Simulation summary

DFT-r2SCAN gives dolomite-type barium titanium borate a theoretical E_g of 2.9 eV.

DFT-HSE06 gives Ge₅O₈F₄ in P2/m a theoretical E_g of 4.2 eV.

TASK predicts that indium oxyiodide in Pmmn has a theoretical E_g of 2.5 eV.

r2SCAN+rVV10 gives titanium dioxide in P4₂/nmc a theoretical E_g of 2.9 eV. Experiment gives TiO2 (TiO2(B)) a band gap of 3.0 eV (n-type).

DFT-r2SCAN gives kotoite-type cadmium orthoborate a theoretical E_g of 2.1 eV.

r2SCAN+rVV10 predicts that WMo₂O₉ in P2₁/m has a theoretical E_g of 2.1 eV.

r2SCAN+rVV10 gives HfAsTe in Immm a theoretical E_g of 0.0 eV.

r2SCAN+D4 predicts that Ge₂OS in P2₁ has a theoretical E_g of 1.9 eV.

DFT-HSE06 gives chalcopyrite-type CuPN₂ a theoretical E_g of 3.3 eV.

DFT-HSE06 predicts that K2LiP in P63/mmc has a theoretical E_g of 1.4 eV.

r2SCAN+rVV10 gives CsLuCdTe3 in Cmcm a theoretical E_g of 1.8 eV.

DFT-HSE06 predicts that w-boron arsenide has a theoretical E_g of 1.8 eV. When BAs (F-43m) is measured, the band gap is 1.8 eV (approximate value).

DFT-HSE06 predicts that lithium boron nitride in P4₂/mnm has a theoretical E_g of 4.7 eV.

an optimally tuned hybrid with spin-orbit coupling gives Ba₂Ca(O₂)₃ in C2/c a theoretical E_g of 5.4 eV.

DFT-HSE06 predicts that monoclinic rubidium tantalate has a theoretical E_g of 5.2 eV.

DFT-PBE predicts that ThGa in Pnma has a theoretical E_g of 0.0 eV.